trigonal Cd1 Se1 Te1 Zn1 (space group P3m1, no. 156), neutral Te-site vacancy, 36-atom host supercell by DFT (PBEsol) => average outward breathing displacement of the defect's nearest neighbours -0.149 Å, maximum host-atom displacement 1.149 Å